Simulation summary

compound; symmetry; theory; result
Li4Be3(PO4)3Br; P-43n; r²SCAN; "hydrostatic pressure coefficient of the energy gap 84.0 meV/GPa; theoretical dE_g/d ln V -6.16 eV; theoretical hydrostatic deformation potential of the lowest direct gap (dE/d ln V) -6.16 eV; B 73.4 GPa"
Ba6BiP3; P21/m; r²SCAN shifted to the HSE06 gap with spin–orbit coupling; "RI at 589 nm (46° from the c axis) 3.22; b-axis refractive index at 589 nm 3.18; principal refractive index at 589 nm (29° from a) 3.52"
Zn6Fe6Y; Immm; r²SCAN; "N_4d(E_F) of Y in states/(eV·Y atom) 1.11; N_3d(E_F) of Fe in states/(eV·Fe atom) 0.77; N_3d(E_F) of Zn in states/(eV·Zn atom) 0.016"
GaCo3Y2; P6_3/mmc; r²SCAN; "ħω_p (intraband, unscreened) 2.39 eV; minimum unscreened plasma energy over polarizations 1.74 eV; lowest plasmon energy ħω_pl 14.60 eV; Q_LSP (−ε′/ε″) at 633 nm 0.13; absorptance averaged over the solar spectrum in the opaque limit 41 %; T_vis of a 10 nm film 23 %"